Calculated properties

AM05 run on NbAuGa (#194) finished: formation energy from the elements = -0.24 eV/atom
r²SCAN run on CaFeSb2O6 (#146) finished: formation energy from the elements = -1.80 eV/atom
HSE06+D3(BJ) run on C2H3AuClN (#11) (remark: doubtful: it includes the strain energy of another functional's geometry) finished: formation energy from the elements = -0.06 eV/atom
r2SCAN+SOC run on MgZnLa2Al2 (Immm) finished: formation energy from the elements = -0.32 eV/atom
HSE run on Na2CdSiSeS3 (#36) finished: formation energy from the elements = -0.95 eV/atom
r²SCAN run on B8N3As4Sb (P3m1) finished: formation energy from the elements = 0.29 eV/atom
LDA run on Ru4RhNi (#156) (remark: doubtful: it includes the strain energy of another functional's geometry) finished: formation energy from the elements = 0.07 eV/atom
MACE-MPA-0 (machine-learned potential) run on InCuSe (R-3m) finished: formation energy from the elements = 0.03 eV/atom
SevenNet-0 (machine-learned potential) run on HfFe6Ir (#123) (remark: doubtful: it relaxed to a cell whose proportions differ from the given one's by over 8%) finished: formation energy from the elements = -0.11 eV/atom
SOGGA run on Fe3As (Pm-3n) finished: formation energy from the elements = -0.12 eV/atom
r2SCAN+D3(BJ)-ATM run on C10H6Cl2AgI4N2 (P-1) (remark: doubtful: it includes the strain energy of another functional's geometry) finished: formation energy from the elements = -0.03 eV/atom
r²SCAN run on Ca2RuAg3O6 (#12) finished: formation energy from the elements = -1.58 eV/atom